At the PBEsol + dilute-defect thermodynamics level, Al3Ti in I4/mmm (tetragonal D0_22, Ti excess of 0.2 at.%) (remark: the same calculation in r2SCAN missed its lab check on diffusion in compounds) shows an E_a,eff(Ti_i, basal, 300 °C), formation + migration of 4.29 eV.

At the PBEsol + dilute-defect thermodynamics level, Al2Ti in Cmmm (0.2 at.% off stoichiometry on the Ti-rich side, lattice constants a < b) (remark: the same calculation in r2SCAN missed its lab check on diffusion in compounds; a lower path may exist; may not be converged with the cell's size) shows an effective activation energy of Ti interstitial diffusion along the c axis at 300 °C (formation + migration) of 4.77 eV.